Simulation summary

Compound  System  Method  Remark  Result
amorphous InGaZnO_x (In/Ga/Zn molar ratio 1/3/6)  O vacancy holding one H (charge 0; as H on metal; the missing O was bonded to 1 Ga and 3 Zn; nearest metals Ga at 1.8 Å, Zn at 1.9 Å, Zn at 2.2 Å, Zn at 2.7 Å and Zn at 3.3 Å)  DFT-r2SCAN  not checked against measurements; a learned potential made the glass; this form is never the stable one in HSE06  root-mean-square width of the entire electron spin resonance spectrum arising from indium, gallium and hydrogen hyperfine interactions 99.2 mT; standard deviation σ of the entire In, Ga and H hyperfine pattern in ESR after removing the nucleus with the largest contribution 5.0 mT; spin delocalization (participation ratio, fraction of the ~150-atom cell) 0.037
sphalerite-structure Zn$_{0.67}$Mg$_{0.33}$O:Be (8.33 at.% of cations)  0 GPa, Zn$_{28}$Mg$_{16}$Be$_4$O$_{48}$ quasirandom supercell, single configuration  r2SCAN+rVV10  not checked against measurements  cell parameter a 4.477 angstrom
Ga-Zn-O in the amorphous phase (Ga:Zn at. ratio 1:2)  Zn atom (bonded to 4 O; 2.82 Å from the defect) at interstitial H (charge -1; as a hydroxyl; nearest metals Zn at 2.5 Å, Zn at 2.7 Å, Zn at 2.8 Å, Ga at 2.9 Å and Ga at 3.0 Å)  DFT-r2SCAN  not checked against measurements; a learned potential made the glass; it may ionize in a larger cell; metals trap two of the electrons, and in HSE06 such forms are almost never as stable as charge +1; without the cell's charged background, about 0.2 eV higher per unit of positive charge; with the core hole its sign may differ  Zn 1s XPS binding energy shift (initial-state approximation) referenced to the mean of all Zn sites in the defect-free film -0.05 eV; initial-state contribution to the Zn 1s binding energy shift, referenced to the same atom with no defect present -0.12 eV
Al(CH$_3$)F surface species on an Al$_3$Ti(110) slab with aluminum termination  -  RPBE//rev-vdW-DF2  the same calculation in rev-vdW-DF2 missed its lab check  E$_{form}$ using solid Al and CH$_4$, HF and H$_2$ gases as references -1.40 eV
amorphous InGaZnO_x (In/Ga/Zn molar ratio 4/2/3)  In atom (bonded to 6 O at 2.10 to 2.21 Å), no defects, quench #4  LAK on r2SCAN geometries  such values missed their lab check, which had only other elements; a learned potential made the glass  ¹¹⁵In quadrupolar coupling constant C_Q 115 MHz
amorphous InGaZnO_x (In/Ga/Zn molar ratio 2/2/1)  In atom (bonded to 5 O at 2.04 to 2.28 Å), no defects, quench #4  LAK on r2SCAN geometries  such values missed their lab check, which had only other elements; a learned potential made the glass  ¹¹⁵In quadrupolar coupling constant C_Q -215 MHz
SiClN(C(CH$_3$)(NCH(CH$_3$)$_2$))(CH(CH$_3$)$_2$)* on NiSi$_2$(111) (Si termination)  -  RPBE//rev-vdW-DF2  the same calculation in rev-vdW-DF2 missed its lab check  formation energy w.r.t. CH$_4$(g), NH$_3$(g), SiH$_4$(g), HCl(g) and H$_2$(g) 8.18 eV
TiCl$_4$ on an otherwise clean Au(111) surface  non-dissociative adsorption, θ = 0.86 nm⁻²  r2SCAN+rVV10  this method missed its lab check; the real surface's reconstruction is left out  adsorption energy E$_{ads}$ (negative = exothermic) -0.68 eV